DFT results

Compound; Space group; Theory; Remark; Formation energy referenced to the Cmc21 phases of CsHO and KHO [meV/atom]
CsK3H4O4; P1; HSE06; doubtful: it includes the strain energy of another functional's geometry; 18.97